First-principles data

an extra Ag atom in amorphous AlN, charge 0, mean over cells / r2SCAN (remark: a learned potential made the glass; charge or spin leaves the guest in some cells) / Bader charge of Ag (at the start of migration) -0.08 e / net spin moment (at the start of migration) 1 μB / distance from Ag to its nearest atom (at the start of migration) 2.27 Å / strain energy of the glass (at the start of migration) 1.12 eV